Computed values

r2SCAN+rVV10 run on m-ZrO₂(1̄11) fluorinated to 18.0 F per nm², top Zr atom (originally bonded to 6 F; already out on the surface, 6.4 Å from its lattice site) carrying 4 CH3 (the surface has 4 F fewer), for a reconstructed variant of the surface, lateral cell area 1.33 nm² (remark: the surface has many rebuilt forms, and lower ones may exist; the surface is metastable, as it has a lower form) finished: Bader net atomic charge (NAC) of Zr = 2.27 e, sum of the Bader charges of the ligands = -1.93 e, outward atomic displacement of Zr = -0.03 Å, minimum bond length of the Zr atom to the surface = 2.18 Å, remaining back-bond count of the Zr atom to the surface = 1
r2SCAN+rVV10 run on β-ZrF4(100), top Zr atom (originally bonded to 6 F) carrying 1 OH (the surface has 1 F fewer), 1.54 nm² cell finished: Bader net atomic charge (NAC) of Zr = 2.86 e, sum of the Bader charges of the ligands = -0.64 e, outward atomic displacement of Zr = 0.00 Å, minimum bond length of the Zr atom to the surface = 2.04 Å, remaining back-bond count of the Zr atom to the surface = 4
r2SCAN+rVV10 run on amorphous ZrF4, top Zr atom (originally bonded to 6 F) carrying 1 C2H5 (the surface has 1 F fewer), 1.39 nm² cell (remark: one site of one small amorphous model) finished: Bader net atomic charge (NAC) of Zr = 2.62 e, sum of the Bader charges of the ligands = -0.33 e, outward atomic displacement of Zr = -0.01 Å, minimum bond length of the Zr atom to the surface = 2.14 Å, remaining back-bond count of the Zr atom to the surface = 5